Calculations on InGa3AlAs3Sb2 (#8) with r2SCAN yield an avg. distance from Ga to its 4 NNs of 2.561 Å and an avg. distance from In to its 4 NNs of 2.694 Å.

With r2SCAN, we obtain for In3AlGa2P6 (#8) an avg. distance from Ga to its 4 NNs of 2.390 Å and an avg. distance from Al to its 4 NNs of 2.400 Å.